VTaZr₂N₄ (space group No. 156)
functional: r2SCAN
remark: doubtful: the average over energy may be far from the value at the Fermi level itself, and can even change the other way
density of states within about 0.2 eV of the Fermi level: 0.396 states/eV per atom